Calculated properties

We ran PBEsol on V_Cu-V_Al divacancy in AlCu3 (space group Pmmn) (with lattice parameters ordered a < b) (remark: the same calculation in r2SCAN missed its lab check on diffusion in compounds; its lowest form is 2 × Cu vacancy plus Cu on Al's site) and found that its effective defect formation energy in the stoichiometric compound at 300 °C is 2.38 eV.
When RuO4 adsorbed on a full inhibitor layer of butanoic acid (bound by nPrCOOH + OH* → C4H7O2* + H2O; 3.4 per nm²), less one molecule per cell, on amorphous SiO2 with 4.1 OH per nm² (1.45 nm² cell, gas at 10 Pa) is calculated with transition-state theory on HSE06-D3(BJ)//r2SCAN+rVV10 (remark: not checked against measurements; one patch of a glass that a learned potential made; the slab has a lower form; with estimated vibrations), the log10 θeq of the intact molecule at 250 °C, neglecting reactions is -7.3.